Simulation summary

scalar-relativistic CCSD(T) run on an isolated pair of neutral Si and Xe atoms, lowest electronic state found, head-on collision, by centre-of-mass energy (remark: not checked against measurements) finished: distance of closest approach (at 1 eV) = 2.345 Å, distance of closest approach (at 3 eV) = 2.074 Å, distance of closest approach (at 10 eV) = 1.756 Å, distance of closest approach (at 30 eV) = 1.457 Å, distance of closest approach (at 100 eV) = 1.110 Å, distance of closest approach (at 300 eV) = 0.819 Å
LAK on r2SCAN geometries run on a-InGaZnO4 at a low density of 5.24 g/cm³, Ga atom (neighbours O at 1.80, 1.81, 1.87 and 1.91 Å; nearest metal Zn at 2.81 Å; 4.84 Å from the defect) at an O vacancy holding one H (charge 0; as H on metal; the missing O was bonded to 1 In, 1 Ga and 1 Zn; nearest metals Zn at 2.1 Å, Ga at 2.2 Å, In at 2.3 Å, Zn at 2.8 Å and In at 3.0 Å) (remark: a learned potential made the glass; this form is never the stable one in HSE06) finished: net s spin on the atom (in its PAW sphere) = 0.003 electrons, net p spin on the atom (in its PAW sphere) = 0.004 electrons, net d spin on the atom (in its PAW sphere) = 0.001 electrons
one-shot HSE06 on r2SCAN+rVV10 orbitals and geometries run on freestanding ZrO2 membrane with (-111) faces and 3 cation layers, derived from the monoclinic P21/c polymorph, equilibrium in-plane lattice, per-area values based on the as-cut area, adsorbate-free (remark: not checked against measurements; the k-mesh can miss a band edge) finished: ionisation energy (mean of both faces) = 7.68 eV, electron affinity (mean of both faces) = 2.42 eV, calculated band gap (counting any surface states) = 5.26 eV
HSE06 ΔSCF on r2SCAN geometries run on amorphous In-Ga-Zn-O (In:Ga:Zn = 1:4:1), Ga atom (with a share of the trapped electrons; neighbours O at 1.87, 1.91 and 1.92 Å; nearest metal In at 2.67 Å; 1.65 Å from the defect) at an O vacancy (charge 0; the missing O was bonded to 1 In and 1 Ga; nearest metals Ga at 1.6 Å, In at 1.7 Å, Ga at 2.8 Å, Zn at 3.0 Å and Ga at 3.7 Å) (remark: not checked against measurements; a learned potential made the glass) finished: core-level Ga 2p binding-energy shift (relative to its element's mean in the defect-free film) = -0.38 eV
r2SCAN + a Boltzmann size-effect model run on D022 titanium trialuminide, single-crystalline D0_22 phase, (001) top surface, I ∥ [100], specularity parameter p = 0 at all surfaces (remark: not checked against measurements; its bulk resistivity comes from a calculation that missed its lab check) finished: square-wire resistivity at 295 K (5 nm wide) = 41.0 μΩ cm, square-wire resistivity at 295 K (10 nm wide) = 25.3 μΩ cm, square-wire resistivity at 295 K (20 nm wide) = 17.0 μΩ cm
DFT (r2SCAN) run on Σ43 (761)[-111] symmetric tilt grain boundary in bcc Ta (remark: not checked against measurements; may depend on the cell's size) finished: work of separation = 4.45 J/m²
r2SCAN+rVV10 run on isolated Ga atom on substrate-free 1T-PtS2 single layer with a cross-layer S vacancy pair on nearest-neighbour top and bottom sites (remark: not checked against measurements; the empty opening is metastable; leaving the opening costs more) finished: barrier to pass through the sheet from its deepest site = 1.28 eV
ωB97M-V//ωB97X-D3(BJ) run on gas-phase EI fragmentation pathway RhH(CO)3 + e⁻ → Rh(CO)3 + H⁺ + 2e⁻ (remark: not checked against measurements) finished: thermochemical threshold energy at 0 K = 16.51 eV
r2SCAN-D4/SMD//B3LYP-D4 run on aqueous-phase reaction between SiF3(NHSiH3) and NH3 forming SiH3(NH2) and SiF3(NH2), undissociated species, c = 1 mol/L, pure H2O as implicit solvent only (remark: checked against only a few measurements) finished: Gibbs energy of reaction at 25 °C = 0.3 kJ/mol
hybrid DFT (HSE06) run on sinoite (disilicon dinitride oxide), Fe replacing Si, charge 0, spin 2, about C1 symmetry, nucleus: N with 2 Si at 1.73 Å and 1 Fe at 1.81 Å, 1.81 Å from the atom with the most spin finished: isotropic ¹⁴N hyperfine coupling a = 2.28 MHz, axial ¹⁴N hyperfine coupling b (A∥ = a + 2b) = -3.07 MHz, net spin on the atom (in its Voronoi cell) = -0.048 electrons, net s spin on the atom (in its PAW sphere) = 0.001 electrons, net p spin on the atom (in its PAW sphere) = -0.051 electrons
r2SCAN+rVV10 run on amorphous HfO2 with 6.7 OH per 100 Å² of surface, (cyclopentadienyl)tris(dimethylamido)hafnium adsorbed on a full inhibitor layer of acetic acid (bound by AcOH + OH* → C2H3O2* + H2O; 6.7 per nm²), less one molecule per cell,, simulation cell cross-section 1.19 nm² (remark: a better pose may have been missed; one patch of a glass that a learned potential made) finished: shortest distance from the molecule's H to an inhibitor's O = 2.45 Å, height of the precursor's Hf above the undisturbed layer's top heavy atom = 2.6 Å, net Bader charge of the adsorbed molecule = 0.02 e
B3LYP-D4/C-PCM run on third transition state in the aqueous cleavage of the Si-H bond of Si(OSiH3)3-H (a cluster model of silicon's native oxide) by H2F3⁻, 3 further explicit waters, etchant at 1 mol/L, associative path; at this point: Si-H breaks and 3 H transfers finished: Si-H distance (bond to the leaving group) = 1.752 Å, magnitude of the imaginary frequency = 541 cm-1
rev-vdW-DF2 run on H atom adsorbed on Ru(10-15) at an O precoverage of 8.9 nm⁻², cell cross-section 1.35 nm^2 (remark: this method missed its lab check on clean surfaces; the search may have missed a lower arrangement of the layer) finished: formation energy (against H2(g)) = -0.18 eV, change in adsorption energy from the clean surface (positive if weaker) = 0.46 eV
DFT-PBEsol run on Ti-doped monoclinic HfO2 (P21/c) with 6.25% of cation sites substituted, coherent with the (001) plane of the polar phase at -1% biaxial strain, in its own most stable orientation, one SQS supercell (Hf30Ti2O64) (remark: not checked against measurements) finished: energy relative to the polar Pca21 film = -56.5 meV per formula unit
ωB97X-D3(BJ) run on gaseous Ti(OEt)2⁻, doublet, anion of: diethoxotitanium finished: zero-point energy = 3.783 eV
ωB97M-V//PBE0-D3(BJ) run on gas-phase reaction Ti(NEt2)(OMe)3 → TiH(OMe)3 + EtN=CHMe (remark: not checked against measurements) finished: reaction enthalpy at 298 K = 158.5 kJ/mol, Gibbs energy of reaction at 298 K and 1 bar = 105 kJ/mol, Gibbs energy of reaction at 500 K and 1 bar = 66 kJ/mol, Gibbs energy of reaction at 700 K and 1 bar = 27 kJ/mol
hybrid DFT (HSE06) run on hexagonal La2O3 (P-3m1), Mo on La's site finished: emission width at 300 K (electron capture at charge +3) = 0.74 eV
DFT (LDA) run on Mg/Sn co-doped rocksalt AlN with 12.5% Mg and 12.5% Sn on the cation sites, zero stress, one Al36Mg6Sn6N48 special quasirandom structure (SQS) (remark: the same calculation in r2SCAN+rVV10 missed its lab check) finished: energy relative to the wurtzite phase = 205.0 meV per formula unit
PBEsol on HSE06 geometries run on 3C-silicon carbide (No. 216), Cl replacing C, 3C phase, S = 1/2 center with net charge +2 e, local symmetry close to Td (remark: the cell is far too small for this state) finished: net spin on all the C atoms = 0.23 electrons, net spin on all the Cl atoms = 0.01 electrons, net spin on all the Si atoms = 0.76 electrons
r2SCAN+rVV10 run on free-standing (100) film of 7 cation layers cut from body-centred tetragonal (P42/mnm) GaN, orientation given in the axes of a 5.5 × 5.5 × 3.2 Å cell, both faces clean (remark: not checked against measurements; the k-mesh can miss a band edge) finished: electron affinity (from the bulk band edge, mean of both faces) = 3.67 eV
r2SCAN+rVV10+SOC run on F substituting for Se in free-standing monolayer 1T-SnSe2 (remark: a shallow level, mostly set by the cell's size; depends on the cell's size; such values missed their lab check) finished: transition level above valence band (+1/0) = 0.74 eV, transition level below conduction band (+1/0) = 0.34 eV, transition level relative to the vacuum level (+1/0) = -5.56 eV
rev-vdW-DF2//r2SCAN+rVV10 run on amorphous SiO2 with 4.1 OH per nm², reaction O-[C3H9Si]* + Si2Cl6 → O-Si(SiCl3)Cl2* + [C3H9Si]Cl at a full inhibitor layer of (dimethylamino)trimethylsilane (bound by SiMe3(NMe2) + H* → SiC3H9* + C2H7N; 2.8 per nm²), 1.45 nm² cell (remark: not checked against measurements; one patch of a glass that a learned potential made; the slab has a lower form) finished: reaction energy (from the separated reactants to the adsorbed products) = 0.04 eV, reaction energy (from the separated reactants to the separated products) = 0.11 eV
harmonic transition-state theory on RPBE//rev-vdW-DF2 run on the reaction SiH* → H* + Si* on Ni-terminated δ-Ni2Si(100) (axes b < a < c) finished: log10 of the forward rate constant in s⁻¹ (200 °C) = 9.9, log10 of the forward rate constant in s⁻¹ (300 °C) = 10.5, log10 of the forward rate constant in s⁻¹ (400 °C) = 10.9
rev-vdW-DF2 run on clean 2×1-reconstructed Si(001) surface, band of the symmetric Si-Cl stretch of Cl bonded to Si (mixed with the motion of the slab's own bonds; Si-Si stretch of Si bonded to two Cl and two Si; one mode per cell) at the reacting site after the step SiCl2(g) → SiCl2* (at the two atoms of one dimer (bare Si and bare Si)), supercell cross-section 2.4 nm² (remark: the product may have lower forms) finished: mean length of the stretching bonds = 2.068 Å